| compound | space group | functional | K_0 [GPa] |
|---|---|---|---|
| triclinic Ca2V2O7 (calcium pyrovanadate) | P-1 | r²SCAN | 76 |
| monoclinic HgZn2Te3 | Cc | r2SCAN+rVV10 | 49 |
| Cs2HgB9Se9 | P-1 | r²SCAN | 12 |
| triclinic BaMgCo2F8 | P-1 | r2SCAN+U | 55 |